Pd$_{2}$PtMg in P4/mmm, +2% biaxial strain in the (001) plane, other dimensions held; r²SCAN; calculated energy gap 0.0 eV
SnHfS$_{4}$ in Cmmm; LDA; calculated energy gap 0.0 eV